First-principles data

Task: estimate the r2SCAN meta-GGA result for tetragonal HfCuSiAs [P4/nmm].
Answer: interband ε2 (0.5 eV) 29, interband ε2 (0.75 eV) 28, interband ε2 (1 eV) 23, interband ε2 (1.25 eV) 21, interband ε2 (1.5 eV) 19 and interband ε2 (2 eV) 16

Q: What does r2SCAN meta-GGA give for cubic Y2RuCu [Fm-3m]?
A: The interband ε2 (0.5 eV) is 15, the interband ε2 (0.75 eV) is 40, the interband ε2 (1 eV) is 43, the interband ε2 (1.25 eV) is 26, the interband ε2 (1.5 eV) is 20 and the interband ε2 (2 eV) is 15.